Computed values

Q: What does LAK on r2SCAN geometries give for an In atom (bonded to 5 O; to 6 O without the defect; 2.59 Å from the defect) at interstitial H (charge +1; as a hydroxyl; nearest metals In at 2.6 Å, In at 2.6 Å, In at 3.0 Å, In at 3.1 Å and In at 3.2 Å) in a-InGaZnO (In:Ga:Zn = 10:1:1) (remark: such values missed their lab check, which had only other elements; a learned potential made the glass; includes a lasting rearrangement of the glass)?
A: The C_Q(¹¹⁵In) is -258 MHz.

Task: estimate the ωB97M(2)//PBE0-D3(BJ) result for the gas-phase reaction GaMe2(OSiH3) → GaMe2 + OSiH3 (remark: not checked against measurements).
Answer: BDE at 298 K 484.9 kJ/mol

Q: What does r2SCAN give for wurtzite ZnO with Mg on 33.3% of the cation sites ((0001) film at +1% biaxial strain, one quasi-random Zn32Mg16O48 cell) (remark: not checked against measurements)?
A: The kt² is 15.7 %.

Q: What does r2SCAN ΔSCF give for a Zn atom (neighbours O at 1.92, 1.97, 2.10 and 2.35 Å; H at 1.64 Å; nearest metal Zn at 2.78 Å; 1.64 Å from the defect) at an O vacancy holding two H (charge 0; as two H on metals; the missing O was bonded to 1 In and 3 Zn; nearest metals Zn at 1.9 Å, Zn at 1.9 Å, In at 2.1 Å, Zn at 2.2 Å and In at 3.6 Å) in amorphous In-Ga-Zn oxide (In:Ga:Zn = 5:1:6) (remark: not checked against measurements; a learned potential made the glass)?
A: The Zn 2p XPS binding energy shift vs. the mean over Zn atoms in the defect-free film is -0.03 eV.

Q: What does harmonic transition-state theory on rev-vdW-DF2 give for the conversion of adsorbed CHCHCCHCH and adsorbed oxygen into adsorbed CHCHCCHC and adsorbed OH on Ni(111) (remark: this method missed its lab check on barriers)?
A: The log10 of the forward reaction rate per site in s⁻¹ at unit coverages and 200 °C is -1.5, the log10 of the forward reaction rate per site in s⁻¹ at unit coverages and 300 °C is 1.1, the log10 of the forward reaction rate per site in s⁻¹ at unit coverages and 400 °C is 3.0 and the log10 of the reverse rate coefficient in s⁻¹ per surface site at 300 °C, for unit coverages of the reacting species is 3.8.

Task: estimate the DD-r2SCAN result for a vacancy (V_{Ge}) in diamond-cubic Ge in Fd-3m, No. 227 (overall spin moment 1 μB when the defect charge is -3, 0 μB when it is -4) (remark: one charge would lose its carrier to a band; such values missed their lab check).
Answer: emission bandwidth at 0 K for hole capture by a center of charge -4 0.05 eV

Q: What does HSE06-D3(BJ)//r2SCAN+rVV10 give for the reaction As (adatom) + Si (top layer) → As (top layer) + Si (adatom) (an adatom's exchange into the top layer) on clean Si(001)-2×1, strained by +3.0% in its plane (2.51 nm² cell) (remark: not checked against measurements; a bare dimer is flat rather than buckled in some state; a structure isn't fully relaxed; its electronic state is in doubt; on this stretched face a flat dimer may be lower)?
A: The ΔE_rxn is -0.29 eV.

Q: What does r2SCAN + T-matrix and Boltzmann transport give for a Sn atom occupying an As lattice site (Sn_{As}) in B3 AlAs (N_defect = 1e20 cm^-3, charge state -1, free-carrier scattering omitted) (remark: this method missed its lab check on dopants that give free carriers; the defect's scattering is probably a little low)?
A: The mean defect-induced phonon scattering rate at 0.5 THz is 0.012 ns⁻¹, the mean defect-induced phonon scattering rate at 1 THz is 0.25 ns⁻¹, the mean defect-induced phonon scattering rate at 1.5 THz is 2.4 ns⁻¹, the mean defect-induced phonon scattering rate at 2 THz is 35 ns⁻¹, the mean defect-induced phonon scattering rate at 3 THz is 75 ns⁻¹ and the mean defect-induced phonon scattering rate at 4 THz is 55 ns⁻¹.

Q: What does HSE06-D3(BJ)//r2SCAN+rVV10 give for the reaction AcOH → OAc* + H* (by O-H scission; AcOH = acetic acid) on a-Al2O3 with an OH site density of 7.2 sites/nm² (1.11 nm² periodic slab model) (remark: r2SCAN+rVV10 missed its lab check on barriers; one patch of a glass that a learned potential made; the slab has a lower form)?
A: The TS energy relative to separated reactants is -1.03 eV.

Task: estimate the ωB97M-V//ωB97X-D3(BJ) result for the ZrCl3⁻ + Br dissociation channel of isolated ZrCl3Br⁻ (remark: not checked against measurements; a ground state's spin is unsure).
Answer: 0 K dissociation energy 4.43 eV

Q: What does r2SCAN give for a Zn atom (bonded to 4 O; 3.90 Å from the defect) at an O vacancy holding one H (charge +1; as H on metal; the missing O was bonded to 4 Zn; nearest metals Zn at 1.9 Å, Zn at 2.1 Å, Zn at 2.4 Å, Zn at 2.8 Å and Zn at 2.9 Å) in a-InGaZnO (In:Ga:Zn = 1:1:4) (remark: not checked against measurements; a learned potential made the glass; without the cell's charged background, about 0.2 eV higher per unit of positive charge; with the core hole its sign may differ)?
A: The Zn 1s binding energy shift without final-state effects, relative to the Zn average in the defect-free film is 0.00 eV and the ΔE_B(Zn 1s, initial state) with respect to the same site in the defect-free cell is -0.04 eV.

Q: What does r2SCAN+rVV10 give for a top Hf atom (originally bonded to 6 F) carrying 4 Cl (the surface has 4 F fewer) on HfOF2 (amorphous) (in-plane supercell area: 1.39 nm2) (remark: a state may be metastable; one site of one small amorphous model)?
A: The Bader charge q of the hafnium atom is 2.58 e, the total ligand charge from Bader analysis is -2.50 e, the outward displacement of the Hf atom is 0.19 Å, the shortest bond distance from the Hf atom to the surface is 1.99 Å and the remaining surface coordination of the Hf atom, ligands excluded is 2.

Q: What does r2SCAN give for an O atom (bonded to 1 In and 2 Ga; 3.28 Å from the defect) at an O vacancy holding two H (charge +2; as one H on metal and a hydroxyl; the missing O was bonded to 3 In and 1 Ga; nearest metals In at 2.1 Å, Ga at 2.1 Å, In at 2.4 Å, In at 2.6 Å and In at 3.3 Å) in amorphous InGaO_x (In/Ga = 2/1) (remark: such values missed their lab check; a learned potential made the glass)?
A: The ¹⁷O QCC (C_Q) is 6.15 MHz and the EFG asymmetry parameter η is 0.10.

Q: What does HSE06-D3(BJ)//r2SCAN+rVV10 with a ωB97M-V cluster correction give for the etch step (*O)(*Si)(*SiH)SiF + HF(g) + H2O(g) → (*O)(*SiH)SiF2 + *SiH + H2O(g) (HF breaking the Si-Si back bond, with H2O as the proton's relay; O inserted in one of its back bonds) on Si(100)-(2×1), with one H on each dimer atom (1.18 nm² cell) (remark: not checked against measurements)?
A: The total adsorption energy of the two co-adsorbed reactants (negative for exothermic adsorption) is -0.82 eV, the energy of the separated products relative to the separated reactants is -1.53 eV, the final-state energy relative to the separated reactants (products still adsorbed) is -1.86 eV and the energy required to desorb the volatile reaction product is 0.32 eV.

Task: estimate the PBEsol (partly with r2SCAN force constants) + T-matrix and Boltzmann transport result for a Mg atom occupying a B lattice site (Mg_{B}) in cubic BN (defect charge +1, spin moment 2 μ_B, concentration 1·10²⁰ cm⁻³, neglecting scattering by free electrons and holes) (remark: the same calculation in r2SCAN missed its lab check on dopants that give free carriers; leaves out scattering by the defect's spin or reorientation; rough, as its spin state depends on the k-points).
Answer: κ_L (300 K, defect mass perturbation only) 614 W/m·K

Q: What does rev-vdW-DF2 give for the reaction NbBr5* + SiH3* → NbBr4* + SiH3Br* on Si-terminated NbSi2(10-12) (remark: this method missed its lab check; the surface itself rearranges; the barrier may be too low, as DFT didn't follow the whole path)?
A: The activation energy relative to the separately adsorbed reactants is 1.04 eV.